Within transition-state theory on HSE06-D3(BJ)//r2SCAN+rVV10, the reaction O-H* + SiHCl3 → O-SiHCl2* + HCl (first ligand exchange) on amorphous InGaZnO4 with 6.9 × 10¹⁴ OH groups/cm² (in-plane supercell area of 1.16 nm²) (remark: r2SCAN+rVV10 missed its lab check on barriers; a higher saddle may lie on the way; one patch of a glass that a learned potential made; other bonds change too) is found to have a log10 k for the surface reaction of the adsorbed reactant (k in s⁻¹, 100 °C) of 0.7, a log10 k for the surface reaction of the adsorbed reactant (k in s⁻¹, 200 °C) of 3.4, a log10 k for the surface reaction of the adsorbed reactant (k in s⁻¹, 300 °C) of 5.2 and a log10 k for the surface reaction of the adsorbed reactant (k in s⁻¹, 400 °C) of 6.4.
An O atom (bonded to 1 In, 1 Ga and 2 Zn at 1.87 to 2.15 Å) in amorphous indium gallium zinc oxide with an atomic ratio of In:Ga:Zn = 5:1:6 (pristine structure from quench run 5) was studied in r2SCAN (remark: such values missed their lab check; a learned potential made the glass), where its oxygen-17 quadrupolar coupling C_Q equals 1.69 MHz and its η (EFG) equals 0.79.
The recoil ejection of Cl from the surface of pristine Al(111) after an uptake of 10.9 Cl atoms nm⁻² (outward normal impulse on an outermost chlorine atom bound to 1 surface aluminum atom, 0.83 nm² simulation cell at 0 K) was studied in r2SCAN, where its r(Cl–Al) of the bond to the substrate prior to the kick equals 2.08 Å, its q(Cl) of the kicked atom (Bader partitioning, before recoil) equals -0.78 e and its average QTAIM charge of the Al atoms directly bonded to it before the impulse equals 2.37 e.
Within ωB97M-V/SMD//B3LYP-D4, the second transition state in the aqueous oxidation of the Si-Si bond of Si(OH)3-SiH2BH3⁻ (a cluster model of boron-doped silicon) by HO2⁻ (3 further explicit waters, etchant at 1 mol/L, multistep oxidation; at this point: Si-O forms, Si-Si breaks, O-O breaks and H transfer) (remark: continuum solvation is poor at so high a charge) is found to have a Si-Si Wiberg bond order (bond to the leaving group) of 0.69, an IAO partial charge of the central Si of 1.55 e and an intrinsic atomic orbital (IAO) charge of the departing silicon of 0.25 e.